Simulation summary

r2SCAN+rVV10 predicts that one HF molecule in amorphous Si₃₀B₈O₇₂ (borosilicate glass, 4 B : 15 Si) (most stable site in a single supercell, center 2.59 Å from the nearest unperturbed host atom, shortest guest–host distance d(H–O) = 1.69 Å, static) (remark: the glass is a bond-switching model) has a maximum guest harmonic frequency in the frozen-host approximation of 3500 1/cm, a 2nd highest harmonic frequency of the guest (host atoms fixed) of 780 1/cm, a harmonic vibrational frequency of the guest's 3rd highest mode with the glass atoms frozen of 650 1/cm, a 4th highest harmonic vibrational wavenumber of the guest in the rigid glass of 190 1/cm, a 5th highest harmonic vibrational wavenumber of the guest in the rigid glass of 160 1/cm and a 6th highest harmonic vibrational wavenumber of the guest in the rigid glass of 60 1/cm.